Simulation summary

Mg<sub>B</sub> in c-BN (in the q = -1 charge state) was studied in r2SCAN meta-GGA (remark: such values missed their lab check, which had only other elements), where its initial-state B 1s binding-energy shift from the perfect crystal (mean over 12 atoms 2.6 Å from the defect's centre) equals -0.75 eV.